First-principles data

The (100) surface of Bi2SbAs [Fd-3m] was studied in r2SCAN+rVV10 (remark: perhaps lowered by a distortion), where its surface energy γ equals 0.42 J m-2. Within DFT (r2SCAN), the Tl2Sb2O(PO4)2(012) surface [#14] is found to have a surface energy γ of 0.20 J m-2. The (100) surface of Mg3GaN [Pm-3m] was studied in DFT (r2SCAN), where its surface energy γ equals 0.86 J m-2. The (10-10) surface of Ba3Ir2O9 [P63/mmc] was studied in DFT (r2SCAN), where its surface energy γ equals 0.41 J m-2. Within DFT (r2SCAN), the ReRuOs(010) surface [#11] is found to have a surface energy γ of 3.02 J m-2. the NaLi2Ga9Sn3P12(0001) surface [#156] was studied in r2SCAN+rVV10 (remark: may be polar), where its surface energy γ equals 0.86 J m-2. the ordered Hg0.25Cd0.75Se(110) surface [#215] was studied in r2SCAN+rVV10, where its surface energy γ equals 0.43 J m-2. the WC-type TaAs(21-31) surface was studied in r2SCAN+rVV10, where its surface energy γ equals 2.16 J m-2. Within DFT (r2SCAN), the Zr6ON2(010) surface [#58] is found to have a surface energy γ of 2.37 J m-2. Within DFT (r2SCAN), the Zn2SnSiSb4(110) surface [#82] is found to have a surface energy γ of 0.74 J m-2. the AuO2(110) surface [#136] was studied in DFT (r2SCAN), where its surface energy γ equals 0.67 J m-2. Within DFT (r2SCAN), the Gd3AlTa4O12(111) surface [#6] (remark: may be polar) is found to have a surface energy γ of 1.53 J m-2. Within DFT (r2SCAN), the Li10Au3Zn4GaAl2As10(10-1) surface [#5] is found to have a surface energy γ of 0.53 J m-2. Within DFT (r2SCAN), the ordered Sr0.25Ca0.75Cl2(221) surface [#221] is found to have a surface energy γ of 0.26 J m-2. The (20-1) surface of Zr8N7 [C2/m] was studied in DFT (r2SCAN), where its surface energy γ equals 1.61 J m-2. Within DFT (r2SCAN), the (111) surface of NbCuGaAl [Pmmm] is found to have a surface energy γ of 1.89 J m-2. the Mn3Al18C11(100) surface [#13] was studied in DFT (r2SCAN), where its surface energy γ equals 1.18 J m-2. the NaNbTe2(10-12) surface [#194] was studied in DFT (r2SCAN), where its surface energy γ equals 0.45 J m-2. In the lab, SiO2 (amorphous) shows a mean surface energy of 0.26 J/m² (siloxane (Si-O-Si) surface). Within DFT (r2SCAN), the (11-1) surface of SiO2 [C2] (remark: may be polar) is found to have a surface energy γ of 1.79 J m-2. The (210) surface of BaCu2Zn9 [I41/amd] was studied in DFT (r2SCAN), where its surface energy γ equals 1.02 J m-2. the HF(130) surface [#36] was studied in r2SCAN+rVV10, where its surface energy γ equals 0.16 J m-2. the TaNb6Al(211) surface [#200] was studied in DFT (r2SCAN), where its surface energy γ equals 2.45 J m-2. the Sn2As(02-21) surface [#164] was studied in r2SCAN+rVV10, where its surface energy γ equals 0.57 J m-2. Within DFT-PBEsol, the V3W(10-10) surface [#166] is found to have a surface energy γ of 3.22 J m-2.